DFT results

compound  system  functional  remark  reaction energy of the ligand's uptake [eV]
fluorinated monoclinic ZrO2(-111), with 18.0 F per nm²  reaction Zr* + F* + CH4(g) → Zr(CH3)* + HF(g) at a top Zr atom (originally bonded to 6 F; already out on the surface, 6.4 Å from its lattice site), in a rebuilt form of the surface, 1.33 nm² cell  ωB97M-V//r2SCAN+rVV10  not checked against measurements; includes a rearrangement of the surface; the surface has many rebuilt forms, and lower ones may exist; the surface is metastable, as it has a lower form  2.34